{"formula": "rock-salt LaTe", "sg": "Fm-3m", "case": "+1.5% biaxial strain in the (110) plane, other dimensions held", "xc": "DFT (r2SCAN)", "mean distance to the nearest neighbour [Å]": 3.270, "shortest distance from Te to its first shell of neighbours [Å]": 3.270, "longest distance from Te to its first shell of neighbours [Å]": 3.294}
{"formula": "monoclinic CuIn₂Sn₂", "sg": "C2/c, No. 15", "case": "+1% biaxial (100) strain at constant perpendicular cell length", "xc": "DFT (PBEsol)", "mean distance to the nearest neighbour [Å]": 2.732, "shortest distance from Sn to its first shell of neighbours [Å]": 2.711, "longest distance from Sn to its first shell of neighbours [Å]": 2.737}
{"formula": "hexagonal Nb₂CAl", "sg": "P6₃/mmc, No. 194", "case": "lattice parameters set to Nb₂CSn values", "xc": "DFT (r2SCAN)", "mean distance to the nearest neighbour [Å]": 2.407, "mean distance from the Al site to its 12 nearest neighbours [Å]": 3.100}
{"formula": "LaAgPb5", "sg": "P4/mmm", "case": "+1.5% biaxial strain in the (001) plane, other dimensions held", "xc": "DFT (PBEsol)", "mean distance to the nearest neighbour [Å]": 3.152, "shortest distance from La to its first shell of neighbours [Å]": 3.470, "longest distance from La to its first shell of neighbours [Å]": 4.017}
{"formula": "trigonal AgGaSeTe", "sg": "P3m1, No. 156", "case": "-2.4% uniaxial deformation along [0001], cell otherwise fixed", "xc": "DFT (PBEsol)", "mean distance to the nearest neighbour [Å]": 2.733, "shortest distance from Ag to its first shell of neighbours [Å]": 2.770, "longest distance from Ag to its first shell of neighbours [Å]": 3.133}
{"formula": "bromellite (beryllium oxide)", "case": "+3% uniaxial deformation along [0001], cell otherwise fixed", "xc": "DFT (PBEsol)", "mean distance to the nearest neighbour [Å]": 1.654, "shortest distance from Be to its first shell of neighbours [Å]": 1.654, "longest distance from Be to its first shell of neighbours [Å]": 1.694}
{"formula": "trigonal ordered Hf₀.₅Zr₀.₅S₂", "sg": "P3̄m1, No. 164", "case": "-2.4% uniaxial deformation along [11̄00], cell otherwise fixed", "xc": "PBE+D3(BJ)", "mean distance to the nearest neighbour [Å]": 2.526, "shortest distance from Zr to its first shell of neighbours [Å]": 2.534, "longest distance from Zr to its first shell of neighbours [Å]": 2.549}
{"formula": "tetragonal Sr₂TiSnO₆", "sg": "P4/mmm, No. 123", "case": "lattice parameters set to Ba₂TiSnO₆ values", "xc": "DFT (PBE)", "mean distance to the nearest neighbour [Å]": 2.196, "mean distance from the Sr site to its 12 nearest neighbours [Å]": 2.901}
{"formula": "rhombohedral Sc₂In₂GaN₅", "sg": "R3m, No. 160", "case": "+3% uniaxial deformation along [0001], cell otherwise fixed", "xc": "DFT (PBEsol)", "mean distance to the nearest neighbour [Å]": 2.253, "shortest distance from In to its first shell of neighbours [Å]": 2.315, "longest distance from In to its first shell of neighbours [Å]": 2.342}
{"formula": "Ni3Sn2Sb2", "sg": "C2/m", "case": "+2.25% shear strain between [010] and [100]", "xc": "DFT (PBEsol)", "mean distance to the nearest neighbour [Å]": 2.570, "shortest distance from Ni to its first shell of neighbours [Å]": 2.523, "longest distance from Ni to its first shell of neighbours [Å]": 2.773}
{"formula": "h-boron nitride", "sg": "P6₃/mmc, No. 194", "case": "+1.5% uniaxial deformation along [0001], cell otherwise fixed", "xc": "rev-vdW-DF2", "mean distance to the nearest neighbour [Å]": 1.449, "shortest distance from N to its first shell of neighbours [Å]": 1.449, "longest distance from N to its first shell of neighbours [Å]": 1.449}
{"formula": "monoclinic CoAuSb₄", "sg": "C2/m, No. 12", "case": "lattice parameters set to CoAuBi₄ values", "xc": "rev-vdW-DF2", "mean distance to the nearest neighbour [Å]": 2.809, "mean distance from the Sb site to its 8 nearest neighbours [Å]": 3.070}
{"formula": "Ir2Pd2GeSi", "sg": "P3m1", "case": "+1.5% biaxial strain in the (10-10) plane, other dimensions held", "xc": "DFT (PBE)", "mean distance to the nearest neighbour [Å]": 2.489, "shortest distance from Ge to its first shell of neighbours [Å]": 2.486, "longest distance from Ge to its first shell of neighbours [Å]": 2.584}
{"formula": "tetragonal Cs₂NaAuCl₆", "sg": "I4/mmm, No. 139", "case": "+2.4% biaxial (110) strain at constant perpendicular cell length", "xc": "DFT (PBE)", "mean distance to the nearest neighbour [Å]": 2.709, "shortest distance from Cl to its first shell of neighbours [Å]": 2.334, "longest distance from Cl to its first shell of neighbours [Å]": 2.622}
{"formula": "WMn3Co4P4", "sg": "Pm", "case": "+2.25% biaxial strain in the (100) plane, other dimensions held", "xc": "DFT (PBE)", "mean distance to the nearest neighbour [Å]": 2.311, "shortest distance from Co to its first shell of neighbours [Å]": 2.203, "longest distance from Co to its first shell of neighbours [Å]": 2.779}
{"formula": "PbBi", "sg": "C2/m", "case": "+1.6% biaxial strain in the (001) plane, other dimensions held", "xc": "DFT (PBE)", "mean distance to the nearest neighbour [Å]": 3.217, "shortest distance from Pb to its first shell of neighbours [Å]": 3.166, "longest distance from Pb to its first shell of neighbours [Å]": 3.498}
{"formula": "tetragonal LaNbS₄", "sg": "I4̄m2, No. 119", "case": "lattice parameters set to ErNbS₄ values", "xc": "DFT (PBEsol)", "mean distance to the nearest neighbour [Å]": 2.424, "mean distance from the La site to its 6 nearest neighbours [Å]": 2.642}
{"formula": "rhombohedral IGZO", "sg": "R3m, No. 160", "case": "-1.5% uniaxial deformation along [112̄0], cell otherwise fixed", "xc": "DFT (PBEsol)", "mean distance to the nearest neighbour [Å]": 1.975, "shortest distance from Zn to its first shell of neighbours [Å]": 1.961, "longest distance from Zn to its first shell of neighbours [Å]": 1.985}
{"formula": "InGaAsSb", "sg": "R3m", "case": "+2% uniaxial strain along [0001], other dimensions held", "xc": "DFT (PBEsol)", "mean distance to the nearest neighbour [Å]": 2.630, "shortest distance from In to its first shell of neighbours [Å]": 2.658, "longest distance from In to its first shell of neighbours [Å]": 2.758}
{"formula": "rhombohedral NbSiC₂", "sg": "R3m, No. 160", "case": "applied [112̄0]–[11̄00] shear of +5.4%", "xc": "DFT (PBE)", "mean distance to the nearest neighbour [Å]": 1.953, "shortest distance from C to its first shell of neighbours [Å]": 1.907, "longest distance from C to its first shell of neighbours [Å]": 2.068}
{"formula": "rhombohedral ordered CdS₀.₆Se₀.₄", "sg": "R3m, No. 160", "case": "+3% biaxial (0001) strain at constant perpendicular cell length", "xc": "DFT (PBEsol)", "mean distance to the nearest neighbour [Å]": 2.590, "shortest distance from Cd to its first shell of neighbours [Å]": 2.559, "longest distance from Cd to its first shell of neighbours [Å]": 2.675}
{"formula": "monoclinic Ti₄NbN₅", "sg": "C2/m, No. 12", "case": "+2.25% biaxial (100) strain at constant perpendicular cell length", "xc": "DFT (PBE)", "mean distance to the nearest neighbour [Å]": 2.140, "shortest distance from Nb to its first shell of neighbours [Å]": 2.190, "longest distance from Nb to its first shell of neighbours [Å]": 2.222}
{"formula": "Mn3AgN", "sg": "P-4m2", "case": "+2% biaxial strain in the (001) plane, other dimensions held", "xc": "DFT (PBEsol)", "mean distance to the nearest neighbour [Å]": 2.097, "shortest distance from Ag to its first shell of neighbours [Å]": 2.702, "longest distance from Ag to its first shell of neighbours [Å]": 2.820}
{"formula": "Be5Fe2Al4", "sg": "C2/m", "case": "+2.4% biaxial strain in the (001) plane, other dimensions held", "xc": "DFT (PBE)", "mean distance to the nearest neighbour [Å]": 2.350, "shortest distance from Al to its first shell of neighbours [Å]": 2.507, "longest distance from Al to its first shell of neighbours [Å]": 3.033}
{"formula": "trigonal AuIn", "sg": "P3m1, No. 156", "case": "-3% biaxial (0001) strain at constant perpendicular cell length", "xc": "DFT (PBE)", "mean distance to the nearest neighbour [Å]": 2.851, "shortest distance from Au to its first shell of neighbours [Å]": 2.778, "longest distance from Au to its first shell of neighbours [Å]": 2.851}
{"formula": "trigonal MoGeC₂", "sg": "P3m1, No. 156", "case": "+4.5% uniaxial deformation along [0001], cell otherwise fixed", "xc": "DFT (PBEsol)", "mean distance to the nearest neighbour [Å]": 2.011, "shortest distance from Mo to its first shell of neighbours [Å]": 2.034, "longest distance from Mo to its first shell of neighbours [Å]": 2.132}
{"formula": "rhombohedral Rh₃Ge₂Se₂", "sg": "R3̄m, No. 166", "case": "lattice parameters set to Rh₃Pb₂Se₂ values", "xc": "DFT (r2SCAN)", "mean distance to the nearest neighbour [Å]": 2.578, "mean distance from the Ge site to its first shell of neighbours [Å]": 2.945}
{"formula": "MoSeTe", "case": "isolated sheet", "xc": "DFT (PBE)", "mean distance to the nearest neighbour [Å]": 2.623, "height between the outermost atoms [Å]": 3.606, "lattice constant a [Å]": 3.382, "mean distance from the Mo site to its 6 nearest neighbours [Å]": 2.660}
{"formula": "Ta2AsP", "sg": "Imm2", "case": "-2.25% biaxial strain in the (001) plane, other dimensions held", "xc": "DFT (PBE)", "mean distance to the nearest neighbour [Å]": 2.521, "shortest distance from As to its first shell of neighbours [Å]": 2.568, "longest distance from As to its first shell of neighbours [Å]": 2.588}
{"formula": "monoclinic NbMo₃N₄", "sg": "P2/m, No. 10", "case": "lattice parameters set to HfMo₃N₄ values", "xc": "DFT (r2SCAN)", "mean distance to the nearest neighbour [Å]": 2.194, "mean distance from the Nb site to its 6 nearest neighbours [Å]": 2.213}
{"formula": "Sn2BiSb3Te8", "sg": "Cm", "case": "+1.5% biaxial strain in the (100) plane, other dimensions held", "xc": "rev-vdW-DF2", "mean distance to the nearest neighbour [Å]": 3.100, "shortest distance from Te to its first shell of neighbours [Å]": 3.014, "longest distance from Te to its first shell of neighbours [Å]": 3.279}
{"formula": "rhombohedral Hf₂CN", "sg": "R3̄m, No. 166", "case": "+1.5% uniaxial deformation along [0001], cell otherwise fixed", "xc": "DFT (PBEsol)", "mean distance to the nearest neighbour [Å]": 2.264, "shortest distance from N to its first shell of neighbours [Å]": 2.259, "longest distance from N to its first shell of neighbours [Å]": 2.326}